crystal; case; functional; remark; result
amorphous indium-gallium oxide (1:2 In:Ga); "O atom (bonded to 1 In and 2 Ga; 3.91 Å from the defect) at interstitial H (charge -1; as H on metal; nearest metals Ga at 1.5 Å, Ga at 2.2 Å, Ga at 2.8 Å, Ga at 3.1 Å and Ga at 3.7 Å)"; r2SCAN; "such values missed their lab check; a learned potential made the glass; usually not the lowest form at this charge; includes a lasting rearrangement of the glass"; "¹⁷O NMR quadrupolar coupling parameter C_Q 4.65 MHz; electric field gradient asymmetry parameter 0.28"
low-density a-InGaZnO4 (ρ = 5.24 g/cm³); "O atom (bonded to 3 In and 1 Zn; 3.10 Å from the defect) at an O vacancy holding one H (charge +1; as H on metal; the missing O was bonded to 1 In, 1 Ga and 1 Zn; nearest metals Ga at 1.5 Å, Zn at 2.4 Å, In at 3.3 Å, Zn at 3.4 Å and Zn at 3.4 Å)"; r2SCAN; "such values missed their lab check; a learned potential made the glass"; "¹⁷O NMR quadrupolar coupling parameter C_Q 5.11 MHz; electric field gradient asymmetry parameter 0.34"
amorphous indium-zinc oxide (1:3 In:Zn); "O atom (bonded to 1 In and 3 Zn; 2.65 Å from the defect) at interstitial H (charge +1; as a hydroxyl; nearest metals Zn at 2.3 Å, Zn at 2.3 Å, Zn at 2.5 Å, Zn at 2.5 Å and In at 2.6 Å)"; LAK on r²SCAN geometries; "such values missed their lab check; a learned potential made the glass"; ¹⁷O NMR quadrupolar coupling parameter C_Q 2.84 MHz
amorphous oxide with a metal composition of In:Ga:Zn = 5:1:6; "O atom (of a hydroxyl; neighbours In at 2.15 Å (which has 5 O), In at 2.20 Å (6 O), Zn at 2.27 Å (5 O); H at 0.973 Å; 0.97 Å from the defect) at interstitial H (charge +1; as a hydroxyl; nearest metals Zn at 2.3 Å, In at 2.4 Å, In at 2.5 Å, Zn at 2.6 Å and In at 3.0 Å)"; LAK on r²SCAN geometries; "such values missed their lab check; a learned potential made the glass"; "¹⁷O NMR quadrupolar coupling parameter C_Q -5.64 MHz; electric field gradient asymmetry parameter 0.13"
amorphous In-Ga-Zn oxide (In:Ga:Zn = 1:2:1); "O atom (bonded to 1 In, 2 Ga and 1 Zn; 3.79 Å from the defect) at interstitial H (charge -1; as a hydroxyl; nearest metals Zn at 2.5 Å, Zn at 2.5 Å, Zn at 2.5 Å, Ga at 3.2 Å and Ga at 3.2 Å)"; LAK on r²SCAN geometries; "such values missed their lab check; a learned potential made the glass; metals trap two of the electrons, and in HSE06 such forms are almost never as stable as charge +1; includes a lasting rearrangement of the glass"; ¹⁷O NMR quadrupolar coupling parameter C_Q 1.98 MHz
amorphous oxide with a metal composition of In:Ga:Zn = 5:1:3; "O atom (bonded to 2 In and 1 Ga; 3.50 Å from the defect) at an O vacancy (charge +2; the missing O was bonded to 1 Ga and 2 Zn; nearest metals Zn at 2.4 Å, Zn at 2.5 Å, Ga at 2.7 Å, In at 2.9 Å and Ga at 3.4 Å)"; LAK on r²SCAN geometries; "such values missed their lab check; a learned potential made the glass; the sign means little, as η is near 1"; ¹⁷O NMR quadrupolar coupling parameter C_Q -4.31 MHz
amorphous indium-zinc oxide (2:1 In:Zn); O atom (bonded to 2 In and 2 Zn at 1.92 to 2.39 Å), defect-free, melt-quenched sample 1; r2SCAN; "such values missed their lab check; a learned potential made the glass"; "¹⁷O NMR quadrupolar coupling parameter C_Q 1.44 MHz; electric field gradient asymmetry parameter 0.67"
amorphous oxide with a metal composition of In:Ga:Zn = 10:1:1; "O atom (bonded to 3 In; 3.08 Å from the defect) at an O vacancy holding two H (charge +2; as one H on metal and a hydroxyl; the missing O was bonded to 3 In and 1 Zn; nearest metals In at 1.9 Å, In at 2.3 Å, Zn at 2.6 Å, In at 2.8 Å and In at 3.4 Å)"; r2SCAN; "such values missed their lab check; a learned potential made the glass"; "¹⁷O NMR quadrupolar coupling parameter C_Q 4.67 MHz; electric field gradient asymmetry parameter 0.30"
amorphous In-Ga-Zn oxide (In:Ga:Zn = 4:2:3); O atom (bonded to 2 In and 1 Zn at 1.87 to 2.12 Å), defect-free, quenched sample 6; r2SCAN; "such values missed their lab check; a learned potential made the glass"; "¹⁷O NMR quadrupolar coupling parameter C_Q 4.67 MHz; electric field gradient asymmetry parameter 0.52"
amorphous In-Ga oxide (In:Ga = 2:1); "O atom (bonded to 1 In and 2 Ga; 3.16 Å from the defect) at interstitial H (charge +1; as a hydroxyl; nearest metals In at 2.4 Å, In at 2.6 Å, In at 2.7 Å, In at 2.7 Å and Ga at 2.9 Å)"; LAK on r²SCAN geometries; "such values missed their lab check; a learned potential made the glass"; ¹⁷O NMR quadrupolar coupling parameter C_Q 4.44 MHz
amorphous In-Ga-Zn oxide (In:Ga:Zn = 2:1:2); O atom (bonded to 1 In, 1 Ga and 1 Zn at 1.82 to 2.13 Å), defect-free, quenched sample 2; LAK on r²SCAN geometries; "such values missed their lab check; a learned potential made the glass"; ¹⁷O NMR quadrupolar coupling parameter C_Q 4.81 MHz
amorphous indium-gallium oxide (1:1 In:Ga); "O atom (bonded to 2 In and 1 Ga; 3.63 Å from the defect) at an O vacancy holding one H (charge +1; as H on metal; the missing O was bonded to 2 In and 1 Ga; nearest metals Ga at 1.7 Å, In at 2.1 Å, In at 2.8 Å, Ga at 3.1 Å and Ga at 3.2 Å)"; r2SCAN; "such values missed their lab check; a learned potential made the glass"; "¹⁷O NMR quadrupolar coupling parameter C_Q 5.86 MHz; electric field gradient asymmetry parameter 0.53"
amorphous oxide with a metal composition of In:Ga:Zn = 1:3:6; "O atom (bonded to 2 Ga and 1 Zn; 2.93 Å from the defect) at an O vacancy holding one H (charge +1; as H on metal; the missing O was bonded to 1 Ga and 3 Zn; nearest metals Ga at 1.7 Å, Zn at 2.1 Å, Zn at 2.4 Å, Zn at 2.8 Å and Zn at 3.3 Å)"; HSE06 on r²SCAN geometries; "such values missed their lab check; a learned potential made the glass"; ¹⁷O NMR quadrupolar coupling parameter C_Q 5.85 MHz
amorphous oxide with a metal composition of In:Ga:Zn = 2:2:1; O atom (bonded to 2 In and 1 Ga at 1.83 to 2.13 Å), defect-free, melt-quenched sample 4; HSE06 on r²SCAN geometries; "such values missed their lab check; a learned potential made the glass"; ¹⁷O NMR quadrupolar coupling parameter C_Q 6.09 MHz
amorphous oxide with a metal composition of In:Ga:Zn = 2:1:1; "O atom (bonded to 1 In, 1 Ga and 1 Zn; 3.59 Å from the defect) at an O vacancy holding two H (charge +2; as one H on metal and a hydroxyl; the missing O was bonded to 4 In; nearest metals In at 2.0 Å, In at 2.3 Å, In at 2.4 Å, In at 2.7 Å and In at 3.6 Å)"; LAK on r²SCAN geometries; "such values missed their lab check; a learned potential made the glass"; ¹⁷O NMR quadrupolar coupling parameter C_Q 5.26 MHz
amorphous oxide with a metal composition of In:Ga:Zn = 1:3:2; O atom (bonded to 3 Ga at 1.85 to 2.05 Å), defect-free, melt-quenched sample 2; r²SCAN with semicore states; "such values missed their lab check; a learned potential made the glass"; ¹⁷O NMR quadrupolar coupling parameter C_Q 3.71 MHz
amorphous oxide with a metal composition of In:Ga:Zn = 1:1:4; "O atom (bonded to 4 Zn; 3.22 Å from the defect) at an O vacancy (charge 0; the missing O was bonded to 1 In, 1 Ga and 2 Zn; nearest metals Ga at 1.6 Å, Zn at 1.7 Å, In at 2.4 Å, Zn at 2.6 Å and Zn at 3.3 Å)"; LAK on r²SCAN geometries; "such values missed their lab check; a learned potential made the glass"; ¹⁷O NMR quadrupolar coupling parameter C_Q -2.58 MHz
amorphous In-Ga-Zn oxide (In:Ga:Zn = 1:1:2); "O atom (bonded to 1 In and 3 Zn; 3.90 Å from the defect) at an O vacancy holding two H (charge +2; as one H on metal and a hydroxyl; the missing O was bonded to 1 In, 1 Ga and 2 Zn; nearest metals In at 2.0 Å, Zn at 2.2 Å, Zn at 2.4 Å, Ga at 2.6 Å and Zn at 3.5 Å)"; r2SCAN; "such values missed their lab check; a learned potential made the glass; includes a lasting rearrangement of the glass"; "¹⁷O NMR quadrupolar coupling parameter C_Q -0.88 MHz; electric field gradient asymmetry parameter 0.61"
amorphous oxide with a metal composition of In:Ga:Zn = 4:1:1; "O atom (neighbours Ga at 1.93 Å (which has 5 O), In at 2.12 Å (6 O), In at 2.27 Å (6 O), In at 2.58 Å (6 O); 2.44 Å from the defect) at interstitial H (charge -1; as H on metal; nearest metals In at 1.9 Å, In at 2.2 Å, In at 2.5 Å, In at 2.6 Å and Zn at 3.2 Å)"; r2SCAN; "such values missed their lab check; a learned potential made the glass; usually not the lowest form at this charge; includes a lasting rearrangement of the glass"; "¹⁷O NMR quadrupolar coupling parameter C_Q -2.34 MHz; electric field gradient asymmetry parameter 0.40"
amorphous Ga-Zn oxide (Ga:Zn = 1:1); "O atom (bonded to 2 Ga and 1 Zn; 3.25 Å from the defect) at interstitial H (charge -1; as a hydroxyl; nearest metals Zn at 2.5 Å, Ga at 2.6 Å, Zn at 2.6 Å, Zn at 2.6 Å and Zn at 2.6 Å)"; LAK on r²SCAN geometries; "such values missed their lab check; a learned potential made the glass; it may ionize in a larger cell; metals trap two of the electrons, and in HSE06 such forms are almost never as stable as charge +1; includes a lasting rearrangement of the glass"; ¹⁷O NMR quadrupolar coupling parameter C_Q 4.14 MHz
amorphous In-Ga oxide (In:Ga = 3:1); "O atom (bonded to 1 In and 2 Ga; 1.32 Å from the defect) at interstitial H (charge -1; as a hydroxyl; nearest metals Ga at 2.5 Å, Ga at 2.5 Å, In at 2.5 Å, In at 2.6 Å and In at 2.7 Å)"; HSE06 on r²SCAN geometries; "such values missed their lab check; a learned potential made the glass; metals trap two of the electrons, and in HSE06 such forms are almost never as stable as charge +1"; ¹⁷O NMR quadrupolar coupling parameter C_Q -3.56 MHz
amorphous indium-zinc oxide (1:2 In:Zn); "O atom (bonded to 2 In and 1 Zn; 2.49 Å from the defect) at an O vacancy (charge +2; the missing O was bonded to 2 In and 2 Zn; nearest metals In at 2.2 Å, Zn at 2.3 Å, Zn at 2.4 Å, In at 2.6 Å and Zn at 3.4 Å)"; HSE06 on r²SCAN geometries; "such values missed their lab check; a learned potential made the glass; includes a lasting rearrangement of the glass"; ¹⁷O NMR quadrupolar coupling parameter C_Q 6.23 MHz
amorphous In-Ga-Zn oxide (In:Ga:Zn = 2:1:3); O atom (bonded to 1 In and 3 Zn at 1.94 to 2.13 Å), defect-free, quenched sample 2; r2SCAN; "such values missed their lab check; a learned potential made the glass"; "¹⁷O NMR quadrupolar coupling parameter C_Q 1.72 MHz; electric field gradient asymmetry parameter 0.56"
amorphous Ga2O3; "O atom (neighbours Ga at 1.84 Å (which has 4 O), Ga at 1.85 Å (4 O), Ga at 1.88 Å (4 O); 3.72 Å from the defect) at an O vacancy holding one H (charge +1; as H on metal; the missing O was bonded to 3 Ga; nearest metals Ga at 1.7 Å, Ga at 1.9 Å, Ga at 2.1 Å, Ga at 3.3 Å and Ga at 3.4 Å)"; LAK on r²SCAN geometries; "such values missed their lab check; a learned potential made the glass"; "¹⁷O NMR quadrupolar coupling parameter C_Q 6.01 MHz; electric field gradient asymmetry parameter 0.26"
amorphous gallium-zinc oxide (1:5 Ga:Zn); "O atom (bonded to 1 Ga and 2 Zn; 3.45 Å from the defect) at an O vacancy holding one H (charge +1; as H on metal; the missing O was bonded to 4 Zn; nearest metals Zn at 1.7 Å, Zn at 2.1 Å, Zn at 2.7 Å, Zn at 2.7 Å and Ga at 3.2 Å)"; HSE06 on r²SCAN geometries; "such values missed their lab check; a learned potential made the glass"; ¹⁷O NMR quadrupolar coupling parameter C_Q 4.97 MHz
amorphous indium-zinc oxide (1:1 In:Zn); "O atom (of a hydroxyl; neighbours In at 2.15 Å (which has 6 O), In at 2.18 Å (6 O), In at 2.54 Å (6 O); H at 0.993 Å; 0.99 Å from the defect) at interstitial H (charge +1; as a hydroxyl; nearest metals In at 2.6 Å, Zn at 2.6 Å, In at 2.7 Å, In at 2.9 Å and In at 3.0 Å)"; HSE06 on r²SCAN geometries; "such values missed their lab check; a learned potential made the glass; includes a lasting rearrangement of the glass"; "¹⁷O NMR quadrupolar coupling parameter C_Q -4.75 MHz; electric field gradient asymmetry parameter 0.69"
amorphous oxide with a metal composition of In:Ga:Zn = 3:1:1; O atom (bonded to 2 In, 1 Ga and 1 Zn at 1.91 to 2.24 Å) (the higher in coupling of 2 such), defect-free, melt-quenched sample 1; LAK on r²SCAN geometries; "such values missed their lab check; a learned potential made the glass"; ¹⁷O NMR quadrupolar coupling parameter C_Q 2.75 MHz
amorphous indium-zinc oxide (1:5 In:Zn); "O atom (bonded to 4 Zn; 3.93 Å from the defect) at interstitial H (charge +1; as a hydroxyl; nearest metals Zn at 2.5 Å, Zn at 2.5 Å, Zn at 2.6 Å, Zn at 2.7 Å and Zn at 2.8 Å)"; LAK on r²SCAN geometries; "such values missed their lab check; a learned potential made the glass; includes a lasting rearrangement of the glass"; ¹⁷O NMR quadrupolar coupling parameter C_Q 2.36 MHz
amorphous oxide with a metal composition of In:Ga:Zn = 3:1:2; "O atom (bonded to 2 In, 1 Ga and 1 Zn; 3.29 Å from the defect) at an O vacancy (charge 0; the missing O was bonded to 2 In and 1 Ga; nearest metals In at 1.7 Å, In at 2.3 Å, Ga at 2.4 Å, Ga at 3.1 Å and Zn at 3.5 Å)"; LAK on r²SCAN geometries; "such values missed their lab check; a learned potential made the glass; it may ionize in a larger cell; the sign means little, as η is near 1"; ¹⁷O NMR quadrupolar coupling parameter C_Q -1.69 MHz
amorphous gallium-zinc oxide (2:1 Ga:Zn); "O atom (bonded to 1 Ga and 3 Zn; 3.73 Å from the defect) at interstitial H (charge +1; as a hydroxyl; nearest metals Ga at 2.4 Å, Zn at 2.5 Å, Zn at 2.5 Å, Ga at 2.7 Å and Ga at 2.8 Å)"; r2SCAN; "such values missed their lab check; a learned potential made the glass"; "¹⁷O NMR quadrupolar coupling parameter C_Q 2.54 MHz; electric field gradient asymmetry parameter 0.83"
amorphous In-Ga oxide (In:Ga = 1:5); "O atom (bonded to 2 In and 2 Ga; 2.47 Å from the defect) at interstitial H (charge -1; as H on metal; nearest metals Ga at 1.6 Å, Ga at 2.0 Å, Ga at 2.4 Å, In at 3.1 Å and Ga at 3.2 Å)"; r2SCAN; "such values missed their lab check; a learned potential made the glass; usually not the lowest form at this charge"; "¹⁷O NMR quadrupolar coupling parameter C_Q -2.88 MHz; electric field gradient asymmetry parameter 0.71"